Formula, Symmetry, System, Method, Remark, Result, lab value
Ca-doped wurtzite GaN with 12.5% cation substitution and compensating N vacancies on 4.17% of N sites, -, "0 GPa, Ga42Ca6N46 quasirandom supercell, single configuration, one polar domain", r2SCAN, "not checked against measurements; the gap is narrow, which makes responses unsure", elastic constant C11 246 GPa; elastic constant C12 97 GPa; elastic constant C13 90 GPa; elastic constant C33 269 GPa; elastic constant C44 68 GPa, -
AlB2-type TiB2, P6/mmm, -, r²SCAN+rVV10//rev-vdW-DF2, not checked against measurements, formation energy -1.14 eV per atom, formation enthalpy = -70 kcal/mol (298 K)
one-layer-thick 2D WSe2, -, "recoil ejection of Se from the surface, momentum imparted along the outward normal to the topmost atom, Se, held to the surface by 3 Se-W bonds, 1.51 nm² surface cell at 0 K", r²SCAN molecular dynamics, not checked against measurements, threshold recoil energy 6.07 eV; ratio of the threshold recoil energy to the frozen-atom removal energy 1.04, -
SiCl3N(C(CH3)(NCH3))(CH3)_ad → SiCl2N(C(CH3)(NCH3))(CH3)_ad + Cl_ad on NiSi2(111) (Si termination), -, -, optB88-vdW//rev-vdW-DF2, the same calculation in rev-vdW-DF2 missed its lab check; the saddle is mainly another motion than the bond's breaking, energy of the transition state relative to the gas-phase reactant -0.45 eV, -
amorphous HfO2 film surface with an areal OH density of 6.7/nm², -, "reaction C3H7O* + H* → iPrOH at a full inhibitor layer of isopropanol (bound by iPrOH + OH* → C3H7O* + H2O; 5.0 per nm²), 1.19 nm² periodic slab model", transition-state theory on r²SCAN+rVV10, this method missed its lab check on layers' densities and losses; one patch of a glass that a learned potential made, Arrhenius activation energy of the forward reaction (250 °C) 0.46 eV; log10 of the prefactor of the forward reaction in s⁻¹ (250 °C) 13.2; log10 of the rate constant of the forward reaction in s⁻¹ (250 °C) 8.8; log10 of the reverse rate constant in s⁻¹ (250 °C) 10.0; Arrhenius activation energy of desorption of the gaseous product (250 °C) 0.92 eV; log10 of the prefactor of desorption of the gaseous product in s⁻¹ (250 °C) 17.6, -
hexagonal Al3Ir, "P63/mmc, hexagonal", "hop of a host Al atom into an adjacent Al vacancy, 2.76 Å hop from the Al 4f site to a symmetry-equivalent site, Δr = (0.33, 0.67, -0.16) in fractional coordinates", RPBE, not checked against measurements; the lattice has imaginary phonons in one or more functionals, energy barrier 0.00 eV, -
fcc Cu(111) / bcc Mo(110) junction, -, "sequence from the lowest layer up, 10:8 near-coincidence of surface cells, strains within 0.9%, 6° rotation between one crystal's close-packed rows and the next's", r²SCAN + Landauer transport, this method missed its lab check; an idealized interface, specific resistance 1.46 fΩ m²; mean electron reflection probability (incident from the lower Cu) 61.5 %; mean electron reflection probability (incident from the upper Mo) 63.2 %; Landauer conductance per area 0.4278 ×10¹⁵ S/m², -
vitreous Si3N4, -, "reaction Si-N + NH3 → Si-NH2 + H-N of one molecule with one Si-N bond, averaged over 3 representative bonds", r²SCAN on r²SCAN+rVV10 geometries, "barely checked against measurements; a learned potential made the glass; probably about 0.2 eV too low, to judge by coupled cluster on molecules; many such bonds gave no path; at some sites the attacked bond doesn't fully break; at some sites a higher saddle may lie on the way", transition-state energy (relative to the free gas and the empty glass) 3.01 eV, -
rocksalt-structured AlN with substitutional Sc at a cation fraction of 4.17%, -, "σ = 0, single SQS configuration, Al46Sc2N48", HSE06 on r²SCAN+rVV10 geometries, this method missed its lab check, theoretical band gap (counting any defect levels) 4.96 eV, -
"a-InGaZnO4 (low density, 5.24 g/cc)", -, nearest metal to an H on metal at an O vacancy holding two H (charge +2), HSE06 ΔSCF on r²SCAN geometries, not checked against measurements; a learned potential made the glass; some sites include a lasting rearrangement of the glass, scatter (1σ) of the core-level Ga 2p binding-energy shift (over 6 sites where that is Ga) 0.11 eV, -
bixbyite In2O3, Ia-3, "Mn on In's site, charge 0, spin 2, on the In site with 6 O at a mean 2.19 Å, about C2 symmetry, nucleus: In with 6 O at 2.10 to 2.23 Å, 3.87 Å from the atom with the most spin, mean of 2 alike", HSE06, the isotropic part lacks core polarization, isotropic ¹¹⁵In hyperfine coupling a 5.07 MHz; axial ¹¹⁵In hyperfine coupling b (A∥ = a + 2b) 0.39 MHz, -
"aqueous conversion of [Au(C2H8NO)(OH)(H2O)2]³⁺ (square planar, singlet, ligand bound by 1 amine N, protonated at alcohol O ×2) to [Au(C2H7NO)(H2O)3]³⁺ (square planar, singlet, ligand bound by 1 amine N, protonated at alcohol O)", -, "balanced by liquid water; ligand, in any protonation state: ethanolamine", LC-ωPBE-D3(BJ)/SMD//B3LYP-D4 with no outer waters, not checked against measurements; a structure keeps a stray imaginary mode, standard Gibbs energy change at 25 °C 4.1 kJ/mol, -